gaseous osmium tetroxide (OsO4), Os atom (bonded to 4 O), isolated molecule
functional: r2SCAN+rVV10
bond length Os-O: 1.70 Å